Simulation summary

- interstitial H at the (101)[010] symmetric tilt grain boundary in θ-CuAl2, one solute atom per 0.92 nm²: PBEsol (remark: not checked against measurements; a lower structure of the clean boundary exists) E_seg at the most stable site, relative to a bulk CuAl2 interstitial site (negative = bound) -0.09 eV
- gas-phase reaction Al(CH3CH(CH2)CH3)2(dmap) → Al(CH3CH(CH2)CH3)(dmap) + CH3CH(CH2)CH3, dmap: 1-dimethylamino-2-propoxide: rev-vdW-DF2//PBE0-D3(BJ) (remark: not checked against measurements) reaction enthalpy ΔrH at T = 298 K 321.2 kJ/mol